{"formula": "amorphous indium zinc oxide with an atomic In:Zn ratio of 1:5", "case": "Zn atom (bonded to 5 O; to 4 O without the defect; 2.64 Å from the defect) at interstitial H (charge -1; as a hydroxyl; nearest metals Zn at 2.5 Å, Zn at 2.6 Å, Zn at 2.6 Å, Zn at 2.7 Å and In at 2.7 Å)", "xc": "r2SCAN", "remark": "such values missed their lab check; a learned potential made the glass; it may ionize in a larger cell; metals trap two of the electrons, and in HSE06 such forms are almost never as stable as charge +1; includes a lasting rearrangement of the glass", "nuclear quadrupole coupling constant C_Q of ⁶⁷Zn [MHz]": 14.1, "asymmetry parameter of the nuclear quadrupole interaction": 0.69}